{"formula": "AgHg2AlSe4", "sg": "I-42m", "case": "Ga substituting for Hg, 1 in 8", "xc": "vdW-DF2", "remark": "doubtful: it includes the strain energy of another functional's geometry", "ΔE_sub [eV]": -0.97}
{"formula": "(001)-oriented HfTi4N4 surface", "sg": "I4/m, tetragonal", "case": "4.2 Å thick film", "xc": "SevenNet-0 (machine-learned potential)", "surface energy σ [J m-2]": 1.43}
{"formula": "(010)-oriented Au2Ag7Ga2 surface", "sg": "C2/m, monoclinic", "case": "8.0 Å thick film", "xc": "PBEsol", "average nearest-neighbor distance [angstrom]": 2.604, "vertical distance between the film's topmost and bottommost nuclei [angstrom]": 7.153, "minimum interatomic distance [angstrom]": 2.523}
{"formula": "CsNaPb2Br6", "sg": "R3", "case": "neutral Br-on-Pb antisite (site 1 of 2), 40-atom cell", "xc": "mTASK", "calculated widest gap in the density of states around E_F [eV]": 3.115, "calculated HOMO-LUMO energy gap ΔE_HL [eV]": 0.000}
{"formula": "TiMoS3Se", "sg": "R3m, rhombohedral", "case": "neutral O at an interstitial site (O_i), 24 atoms/cell", "xc": "GFN1-xTB (tight binding)", "remark": "doubtful: it relaxed to a cell whose proportions differ from the given one's by over 8%", "density of states within about 0.4 eV of the Fermi energy [states/eV per atom]": 0.459}
{"formula": "Fe2Ge", "sg": "P-62m, hexagonal", "xc": "r²SCAN", "unit-cell parameter a [angstrom]": 6.521, "c lattice constant [angstrom]": 3.054, "density ρ [g/cc]": 8.164, "average nearest-neighbor distance [angstrom]": 2.417, "minimum interatomic distance [angstrom]": 2.344}
{"formula": "IrPS3Se", "sg": "C2/m", "case": "sheet, 1 layer", "xc": "LDA", "E_vac − E_CBM [eV]": 4.44}
{"formula": "FeIn2Se4 (iron indium selenide)", "sg": "I-42m, tetragonal", "case": "(101) surface plane, 15.4 Å thick film", "xc": "MS-B86bl", "E_vac − E_CBM [eV]": 4.96}
{"formula": "V4Mo3", "sg": "R-3m, rhombohedral", "case": "neutral vanadium vacancy (Vac_V) (site 2 of 2), supercell size: 28 atoms, chemical potential limit: V-rich", "xc": "r²SCAN", "E_f [eV]": 3.63}
{"formula": "SrSc2O4", "sg": "Fd-3m", "case": "Cd substituting for Sc, 1 in 8", "xc": "optB88-vdW", "remark": "doubtful: it includes the strain energy of another functional's geometry", "ΔE_sub [eV]": 7.98}
{"formula": "Pt2AgZn2", "sg": "P4/mbm, tetragonal", "xc": "PET-OMat-S (machine-learned potential)", "E_f [eV atom⁻¹]": -0.38}
{"formula": "(001)-oriented ZrAuAl2 surface", "sg": "Cmcm, orthorhombic", "case": "13.4 Å thick film", "xc": "PBEsol", "surface energy σ [J m-2]": 1.79}
{"formula": "Cd4SSeTe2", "sg": "Amm2, orthorhombic", "case": "I substituting for Se (I_Se), 1 out of 4", "xc": "TASK", "calculated widest gap in the density of states around E_F [eV]": 1.740, "calculated HOMO-LUMO energy gap ΔE_HL [eV]": 0.000}
{"formula": "HfCuGa", "sg": "P-62m, hexagonal", "xc": "WC", "remark": "doubtful: it includes the strain energy of another functional's geometry", "E_f [eV atom⁻¹]": -0.41}
{"formula": "MgS (magnesium sulfide)", "sg": "Pmmn, orthorhombic", "case": "Bi substituting for Mg (Bi_Mg) (site 2 of 2), 1 out of 24", "xc": "LDA", "net magnetic moment of the simulation cell (spin only) [μB]": 1, "largest local spin magnetic moment μ_spin [μB]": 0.530}
{"formula": "BaAuBiSe3", "sg": "P21/m", "xc": "PBEsol", "remark": "without LO-TO splitting", "highest Γ-point phonon frequency [cm^-1]": 159}
{"formula": "BaCaZnTe3", "sg": "Cmcm, orthorhombic", "xc": "HSE06", "calculated widest gap in the density of states around E_F [eV]": 2.094, "calculated HOMO-LUMO energy gap ΔE_HL [eV]": 2.094}
{"formula": "Pt4Zn3Ga", "sg": "I4/mmm", "case": "(100) surface, 10.0 Å film", "xc": "HSE06", "calculated E_gap [eV]": 0.00}
{"formula": "CuZn3InS5", "sg": "P1, triclinic", "case": "Si substituting for In (Si_In) (site 1 of 2), 1 out of 4", "xc": "r2SCAN+D3(BJ)-ATM", "ΔE_sub [eV]": 2.03}
{"formula": "Sn3Ge3Si2", "sg": "Pmm2, orthorhombic", "case": "C substituting for Si (C_Si) (next to 2 Ge and 2 Sn), 1 out of 8", "xc": "HSE06", "remark": "doubtful: the cell isn't fully relaxed", "calculated HOMO-LUMO energy gap ΔE_HL [eV]": 0.090}
{"formula": "Ca5Ir3O12", "sg": "P-62m, hexagonal", "case": "Ga substituting for Ca (Ga_Ca) (6-fold site), 1 out of 10", "xc": "PBEsol", "ΔE_sub [eV]": 3.86}
{"formula": "(100)-oriented V5Mo7 surface", "sg": "C2/m, monoclinic", "case": "12.9 Å thick film", "xc": "PET-OMAD-S (machine-learned potential)", "surface energy σ [J m-2]": 2.94}
{"formula": "Hg4SSe3", "sg": "Amm2, orthorhombic", "xc": "r²SCAN", "E_f [eV atom⁻¹]": -0.22}
{"formula": "NbSn2", "sg": "I4/mmm", "case": "(100) surface, 3.6 Å film", "xc": "HSEsol", "density of states within about 0.2 eV of the Fermi energy [states/eV per atom]": 0.772}
{"formula": "Mg5Zr3Ta", "sg": "Imm2, orthorhombic", "xc": "HSEsol", "V/N [Å3/atom]": 21.7}
{"formula": "α-rhombohedral boron", "case": "substitutional Pt atom (Pt_B) (7-fold site), 1 out of 48", "xc": "PET-OMat-S (machine-learned potential)", "ΔE_sub [eV]": 2.86}
{"formula": "(10-10)-oriented Sc3RuPt2 surface", "sg": "P-3m1, trigonal", "case": "3.9 Å thick film", "xc": "r²SCAN", "average nearest-neighbor distance [angstrom]": 2.633, "vertical distance between the film's topmost and bottommost nuclei [angstrom]": 2.673, "minimum interatomic distance [angstrom]": 2.572}
{"formula": "(010)-oriented Sn6SSe5 surface", "sg": "C2/m, monoclinic", "case": "18.9 Å thick film", "xc": "HISS", "remark": "doubtful: it includes the strain energy of another functional's geometry", "surface energy σ [J m-2]": 0.20}
{"formula": "Zr4TiIn5", "sg": "P4/mmm", "case": "(110) surface, 6.5 Å film", "xc": "BEEF-vdW", "work function Φ [eV]": 4.06}
{"formula": "Ga2Al3As3Sb2", "sg": "I-4m2", "case": "(100) surface, 4.2 Å film", "xc": "HSE06", "ionization potential [eV]": 5.36}
{"formula": "CoPt3", "sg": "I4/mmm", "case": "(100) surface, 5.7 Å film", "xc": "BEEF-vdW", "net magnetic moment μ [Bohr magnetons per atom]": 0.75}
{"formula": "(101)-oriented Sr5CaZn4 surface", "sg": "P4/mmm, tetragonal", "case": "11.3 Å thick film", "xc": "HSE06", "calculated E_gap [eV]": 0.00}